Calculated properties

compound & space group & theory & result & experimental value \\
\hline
InAlSe2 & I4/mcm & HSEsol & ρ 5.02 g/cm^3; formation energy ΔE$_{cp}$ relative to the most competing phases 43 meV atom⁻¹ & - \\
YAlTeO$_{6}$ & #149 & DFT (r2SCAN) & ρ 5.28 g/cm^3; formation energy ΔE$_{cp}$ relative to the most competing phases -11 meV atom⁻¹; cohesive energy 5.60 eV/atom & - \\
Sc2ZrCo & Cmcm & DFT (r2SCAN) & ρ 4.95 g/cm^3; formation energy ΔE$_{cp}$ relative to the most competing phases 52 meV atom⁻¹; cohesive energy 4.74 eV/atom; total DOS at the Fermi energy 0.81 per eV per atom & - \\
Li$_{4}$Bi$_{2}$O$_{5}$ & #2 & DFT (r2SCAN) & ρ 6.15 g/cm^3; formation energy ΔE$_{cp}$ relative to the most competing phases 29 meV atom⁻¹; cohesive energy 3.97 eV/atom & - \\
Zn$_{4}$Se$_{3}$S & #215 & DFT (r2SCAN) & ρ 5.02 g/cm^3; formation energy ΔE$_{cp}$ relative to the most competing phases 7 meV atom⁻¹; cohesive energy 2.93 eV/atom & - \\
BaCuV$_{2}$O$_{7}$ & #62 & r²SCAN+U & ρ 4.43 g/cm^3; formation energy ΔE$_{cp}$ relative to the most competing phases -3 meV atom⁻¹ & - \\
scheelite PrVO$_{4}$ & - & DFT (r2SCAN) & ρ 5.39 g/cm^3; formation energy ΔE$_{cp}$ relative to the most competing phases 16 meV atom⁻¹ & PrVO4 (I41/amd): density = 4820 kg/m³ \\
Bi$_{4}$O$_{4}$Se$_{3}$ & #8 & r²SCAN+rVV10 & ρ 8.81 g/cm^3; cohesive energy 3.66 eV/atom & - \\
CsLa$_{2}$Ti$_{2}$NbO$_{10}$ & #99 & DFT (r2SCAN) & ρ 5.45 g/cm^3; formation energy ΔE$_{cp}$ relative to the most competing phases 14 meV atom⁻¹; cohesive energy 6.64 eV/atom & - \\
ScRu$_{2}$B$_{3}$ & #63 & DFT-PBEsol & ρ 7.47 g/cm^3; formation energy ΔE$_{cp}$ relative to the most competing phases 6 meV atom⁻¹; total DOS at the Fermi energy 0.30 per eV per atom & - \\
Sr3OsO7 & P4/mbm & DFT (r2SCAN) & ρ 6.12 g/cm^3; formation energy ΔE$_{cp}$ relative to the most competing phases 71 meV atom⁻¹; cohesive energy 5.24 eV/atom & - \\
TaMnCo$_{4}$ & #216 & DFT (r2SCAN) & ρ 10.62 g/cm^3; formation energy ΔE$_{cp}$ relative to the most competing phases 39 meV atom⁻¹; cohesive energy 5.14 eV/atom; total DOS at the Fermi energy 0.85 per eV per atom & - \\
BaPd$_{2}$Sn & #62 & DFT (r2SCAN) & ρ 7.94 g/cm^3; formation energy ΔE$_{cp}$ relative to the most competing phases 30 meV atom⁻¹; total DOS at the Fermi energy 0.46 per eV per atom & - \\
LiSrIn4 & Immm & DFT (r2SCAN) & ρ 5.63 g/cm^3; formation energy ΔE$_{cp}$ relative to the most competing phases 23 meV atom⁻¹; cohesive energy 2.59 eV/atom; total DOS at the Fermi energy 0.25 per eV per atom & - \\
FeCo2 & P4/mmm & DFT (r2SCAN) & ρ 8.58 g/cm^3; formation energy ΔE$_{cp}$ relative to the most competing phases 11 meV atom⁻¹; cohesive energy 4.83 eV/atom; total DOS at the Fermi energy 0.70 per eV per atom & - \\
Sc$_{7}$Pt$_{2}$Te$_{2}$ & #44 & r²SCAN+rVV10 & ρ 6.52 g/cm^3; formation energy ΔE$_{cp}$ relative to the most competing phases 2 meV atom⁻¹; cohesive energy 5.31 eV/atom; total DOS at the Fermi energy 0.74 per eV per atom & - \\